Calculated properties

Crystal  System  Functional  Remark  Result
an isolated pair of neutral H and Si atoms  lowest electronic state found  scalar-relativistic r²SCAN  -  highest occupied orbital energy (1.2 Å apart) -4.78 eV
amorphous InGaZnO4  H atom (neighbours Ga at 1.61 Å (which has 4 O), In at 1.98 Å (5 O); nearest O at 2.45 and 2.50 Å) at an O vacancy holding one H (charge -1; as H on metal; the missing O was bonded to 2 In, 1 Ga and 1 Zn; nearest metals In at 2.1 Å, Ga at 2.1 Å, Zn at 2.2 Å, In at 2.3 Å and Zn at 3.3 Å)  LAK on r²SCAN geometries  such values missed their lab check, which had only other elements; a learned potential made the glass; it may ionize in a larger cell; metals trap two of the electrons, and in HSE06 such forms are almost never as stable as charge +1  quadrupole coupling C_Q of ²H 0.065 MHz; field-gradient asymmetry η 0.51
MoO(CH<sub>2</sub>CHCH<sub>2</sub>)(ads) on Mo(321)  -  rev-vdW-DF2  -  Mo-O bond length within the adsorbate 2.03 Å
amorphous In2O3  O atom (bonded to 4 In; 3.10 Å from the defect) at an O vacancy holding two H (charge +2; as one H on metal and a hydroxyl; the missing O was bonded to 4 In; nearest metals In at 1.9 Å, In at 2.2 Å, In at 2.3 Å, In at 2.5 Å and In at 3.7 Å)  DFT-r2SCAN  such values missed their lab check; a learned potential made the glass  quadrupole coupling C_Q of ¹⁷O -2.27 MHz; field-gradient asymmetry η 0.33
amorphous phase of In-Ga-Zn-O with 2:1:1 cation stoichiometry  O atom (bonded to 3 In and 1 Zn; 3.08 Å from the defect) at an O vacancy holding one H (charge +1; as H on metal; the missing O was bonded to 3 In and 1 Zn; nearest metals In at 1.9 Å, In at 2.5 Å, Zn at 2.6 Å, In at 2.7 Å and In at 3.3 Å)  HSE06 on r²SCAN geometries  such values missed their lab check; a learned potential made the glass; includes a lasting rearrangement of the glass  quadrupole coupling C_Q of ¹⁷O 2.81 MHz
isolated slab with 2 metal-atom layers built from bulk ferroelectric Pca21 HfO<sub>2</sub> in the (111) orientation  polar axis along c, 4 H<sub>2</sub>O adsorbed on each surface per 45 Å² cell  HSE06 on r²SCAN+rVV10 geometries  this method missed its lab check; some molecules are loosely bound and turn easily; sensitive to the arrangement of H; the k-mesh can miss a band edge  ionisation energy (from the bulk band edge, polarization's positive face) 6.38 eV; ionisation energy (from the bulk band edge, polarization's negative face) 6.83 eV
fluorinated w-ZnO(10-10) (11.9 F/nm²)  ligand transfer F* + HCl → Cl* + HF, which hands Cl to a top Zn atom (originally bonded to 4 F and 1 O), surface area of 1.34 nm² per cell  ωB97M-V//r²SCAN+rVV10  not checked against measurements; the surface is metastable, as it has a lower form  adsorption energy before reaction (negative if bound) -0.36 eV; reaction energy (from the separated reactants to the separated products) -0.53 eV; reaction energy (from the separated reactants to the adsorbed products, before desorption) -0.45 eV
amorphous phase of In-Ga-Zn-O with 2:1:3 cation stoichiometry  In atom (bonded to 5 O at 2.01 to 2.32 Å), non-defective cell, melt-quench realization 2  r²SCAN with semicore states  such values missed their lab check, which had only other elements; a learned potential made the glass  quadrupole coupling C_Q of ¹¹⁵In 258 MHz
a-SiO<sub>2</sub> surface at a coverage of 4.1 OH/nm²  band of the Si-O stretch of OH bonded to Si (mixed with the motion of the slab's own bonds; bend of OH bonded to Si; the higher in wavenumber of 2 such; 2 modes per cell) at the reacting site before the step O-H* + O-SiMe2(NMe2)* → (O)2SiMe2* + HNMe2 (earlier: SiMe2(NMe2)2 binds at O-H and loses NMe2 as HNMe2), in-plane cell area of 1.5 nm²  r²SCAN+rVV10  such values missed their lab check in r2SCAN+rVV10; one small patch, and a learned potential made the glass  harmonic wavenumber of the band's lowest mode 981 cm-1; harmonic wavenumber of the band's highest mode 999 cm-1
cleavage of the GaF(OH)–F bond in gas-phase GaF<sub>2</sub>(OH)  -  r²SCAN-D4//ωB97X-D3(BJ)  not checked against measurements  bond dissociation energy at 0 K 5.12 eV
BHOH(ads) on Ru(0001)  -  r²SCAN+rVV10//rev-vdW-DF2  the same calculation in rev-vdW-DF2 missed its lab check; a bond is so stretched that an adsorbate may be little more than its pieces  formation energy (against BH3(g), H2O(g) and H2(g)) -3.38 eV
amorphous Al2O3 with 7.2 OH per nm²  reaction O-H* + BuCHCH2 → O-(BuCHCH2·H)* (BuCHCH2 = 1-hexene), 1.11 nm² cell, gas at 10 Pa  transition-state theory on r²SCAN+rVV10  this method missed its lab check on sticking probabilities; one patch of a glass that a learned potential made; the slab has a lower form  Arrhenius activation energy of the reaction from the adsorbed state (250 °C) 1.36 eV; log10 of the prefactor of the reaction from the adsorbed state in s⁻¹ (250 °C) 10.5; log10 of the rate constant of the reaction from the adsorbed state in s⁻¹ (250 °C) -2.6; log10 of the reverse rate constant in s⁻¹ (250 °C) -2.1; log10 of the forward rate per site in s⁻¹, ignoring the reverse reaction (250 °C) -9.0
amorphous Ta<sub>2</sub>O<sub>5</sub> with 4.7×10¹⁴ OH/cm²  reaction O-H* + Ru(tmm)(CO)3 → O-Ru(CO)3(tmm·H)* (Ru(tmm)(CO)3 = tricarbonyl(trimethylenemethane)ruthenium) at a full inhibitor layer of acetylacetone (enol) (bound by Hacac + OH* → C5H7O2* + H2O; 3.1 per nm²), less one molecule per cell,, A = 1.27 nm² per cell  ωB97M-V//r²SCAN+rVV10  not checked against measurements; one patch of a glass that a learned potential made; the slab has a lower form  transition-state energy (relative to the separated reactants) 0.22 eV; activation barrier (from the adsorbed state) 1.10 eV; shift of the transition-state energy by the inhibitor (inhibited less uninhibited surface, each at its best site) -0.02 eV; reaction energy (from the separated reactants to the adsorbed products) -0.84 eV
Ga<sub>2</sub>O<sub>3</sub> (amorphous)  Ga atom (bonded to 5 O; to 6 O without the defect; 2.65 Å from the defect) at interstitial H (charge -1; as a hydroxyl; nearest metals Ga at 2.4 Å, Ga at 2.5 Å, Ga at 2.5 Å, Ga at 2.6 Å and Ga at 2.7 Å)  DFT-r2SCAN  such values missed their lab check; a learned potential made the glass; metals trap two of the electrons, and in HSE06 such forms are almost never as stable as charge +1; includes a lasting rearrangement of the glass  quadrupole coupling C_Q of ⁷¹Ga 19.6 MHz; field-gradient asymmetry η 0.80
loss of one hydrogen atom from CH<sub>3</sub>* to give CH<sub>2</sub>* + H* on Ir(111) precovered with CH<sub>3</sub> at 7.8 per nm²  in-plane cell area 1.03 nm²  harmonic transition-state theory on rev-vdW-DF2  this method missed its lab check on clean surfaces' barriers; the layer rearranges into a higher form than its reference, and a lower one may exist; an adsorbed state may be short-lived  log10 of the backward rate constant in s⁻¹ (300 °C, per site at unit coverages) 10.4
amorphous ZrB<sub>2</sub> with one added Ir atom  largest-void insertion with ionic relaxation, mean of the per-site values  PBEsol on r²SCAN geometries  the same calculation in r2SCAN missed its lab check; a learned potential made the glass; some hops end in hardly any well; other atoms move most in some hops; single hops understate the barrier to diffusion  barrier of the easiest single hop 2.34 eV; solution energy at the easiest hop's saddle (against bulk Ir) 1.58 eV